DFT results

compound & case & theory & remark & gallium-71 quadrupolar coupling C_Q [MHz] \\
\hline
reduced-density amorphous InGaZnO$_4$ (ρ = 4.75 g cm⁻³) & Ga atom (bonded to 4 O; 3.67 Å from the defect) at an O vacancy (charge 0; the missing O was bonded to 2 In and 1 Ga; nearest metals In at 1.5 Å, Ga at 1.9 Å, Zn at 3.0 Å, In at 3.1 Å and Ga at 3.4 Å) & LAK on r2SCAN geometries & such values missed their lab check; a learned potential made the glass; includes a lasting rearrangement of the glass & -23.1 \\